First-principles data

monoclinic Co-Pt-Ni compound Co2Pt4Ni3 in C2/m | EAM (force field) (remark: without LO-TO splitting) | highest optical phonon frequency at Γ 260 1/cm
orthorhombic titanium ruthenium phosphide (TiRu3P2) in Pmc21 | PET-MAD-S 1.6 (machine-learned potential) (remark: without LO-TO splitting) | highest optical phonon frequency at Γ 447 1/cm
MoGaO3 in C2/c | PBEsol (remark: not the ground state; without LO-TO splitting) | highest optical phonon frequency at Γ 741 1/cm
tetragonal Ca-Pt-Au compound Ca2PtAu in P4/mmm | PBEsol (remark: without LO-TO splitting) | highest optical phonon frequency at Γ 246 1/cm
tetragonal chromium silicide (Cr3Si4) in I4/mmm | PBEsol (remark: without LO-TO splitting) | highest optical phonon frequency at Γ 475 1/cm
orthorhombic As2 Ga1 In4 P3 in Imm2 | PET-OMAD-S (machine-learned potential) (remark: without LO-TO splitting) | highest optical phonon frequency at Γ 339 1/cm
hexagonal Ca-Cu-Sn compound CaCuSn in P-62m | PET-OMAD-S (machine-learned potential) (remark: without LO-TO splitting) | highest optical phonon frequency at Γ 199 1/cm
orthorhombic Fe-Co-Ni compound FeCoNi4 in Pmm2 | MEAM (force field) (remark: without LO-TO splitting) | highest optical phonon frequency at Γ 315 1/cm
trigonal calcium tin telluride (CaSn2Te3) in P-3m1 | PBEsol (remark: without LO-TO splitting) | highest optical phonon frequency at Γ 185 1/cm
tetragonal barium calcium fluoride (Ba4CaF10) in I4/m | PET-MAD-S 1.6 (machine-learned potential) (remark: without LO-TO splitting) | highest optical phonon frequency at Γ 323 1/cm
orthorhombic Au-Ag-In compound Au2AgIn2 in Pmmn | PBEsol (remark: without LO-TO splitting) | highest optical phonon frequency at Γ 165 1/cm
cubic Mn-Rh-Ni-Al compound MnRhNiAl in F-43m | PET-OMat-S (machine-learned potential) (remark: without LO-TO splitting) | highest optical phonon frequency at Γ 296 1/cm
monoclinic I2 Pb3 S2 in C2/m | PET-OMat-S (machine-learned potential) (remark: without LO-TO splitting) | highest optical phonon frequency at Γ 220 1/cm
tetragonal magnesium zirconium arsenide (MgZr2As2) in P4/mbm | PET-OMAD-S (machine-learned potential) (remark: without LO-TO splitting) | highest optical phonon frequency at Γ 269 1/cm
tetragonal Sc-Ru-Pt compound Sc3Ru2Pt in P4/mmm | MACE-MPA-0 (machine-learned potential) (remark: without LO-TO splitting) | highest optical phonon frequency at Γ 281 1/cm
orthorhombic yttrium platinum silicide (Y2PtSi) in Amm2 | PBEsol (remark: without LO-TO splitting) | highest optical phonon frequency at Γ 283 1/cm
orthorhombic Nb-Co-Cu compound Nb2Co3Cu in Ama2 | MACE-MPA-0 (machine-learned potential) (remark: without LO-TO splitting) | highest optical phonon frequency at Γ 327 1/cm
rhombohedral Sc-Ag-Zn-Ga compound Sc4Ag2ZnGa in R-3m | MACE-MPA-0 (machine-learned potential) (remark: without LO-TO splitting) | highest optical phonon frequency at Γ 189 1/cm
Ca5Au4In in P4/mmm | PBEsol (remark: without LO-TO splitting) | highest optical phonon frequency at Γ 204 1/cm
orthorhombic Sb1 Se1 Zr1 in Immm | PET-OMAD-S (machine-learned potential) (remark: without LO-TO splitting) | highest optical phonon frequency at Γ 252 1/cm
orthorhombic C1 Cr3 N1 in Cmcm | PET-OMat-S (machine-learned potential) (remark: without LO-TO splitting) | highest optical phonon frequency at Γ 647 1/cm
orthorhombic Nb-W-Mo compound Nb2W2Mo in Fmm2 | PET-OMAD-S (machine-learned potential) (remark: without LO-TO splitting) | highest optical phonon frequency at Γ 223 1/cm
rhombohedral Zr-Fe compound Zr6Fe7 in R-3m | PET-OMat-S (machine-learned potential) (remark: without LO-TO splitting) | highest optical phonon frequency at Γ 270 1/cm
orthorhombic Pu-Al compound PuAl4 in Imma | PET-OMat-S (machine-learned potential) (remark: not the ground state; without LO-TO splitting) | highest optical phonon frequency at Γ 361 1/cm
orthorhombic Pt-Pd-Cu compound PtPd2Cu in Cmcm | EAM (force field) (remark: without LO-TO splitting) | highest optical phonon frequency at Γ 226 1/cm
Ta2V2C3 in C2/m | PBEsol (remark: without LO-TO splitting) | highest optical phonon frequency at Γ 741 1/cm
Co6Al5Ge in Cmmm | PET-OMat-S (machine-learned potential) (remark: without LO-TO splitting) | highest optical phonon frequency at Γ 375 1/cm
LaAgO in P4/nmm | PBEsol (remark: without LO-TO splitting) | highest optical phonon frequency at Γ 441 1/cm
monoclinic magnesium cadmium mercury selenide (Mg2CdHgSe4) in Cm | PET-OMat-S (machine-learned potential) (remark: without LO-TO splitting) | highest optical phonon frequency at Γ 278 1/cm
hexagonal Sc-Ag-Ga compound ScAgGa in P-62m | PBEsol (remark: without LO-TO splitting) | highest optical phonon frequency at Γ 227 1/cm
monoclinic Co-Ni compound Co5Ni2 in C2/m | PBEsol (remark: without LO-TO splitting) | highest optical phonon frequency at Γ 273 1/cm
Al5P2As2Sb in R3m | PBEsol (remark: without LO-TO splitting) | highest optical phonon frequency at Γ 444 1/cm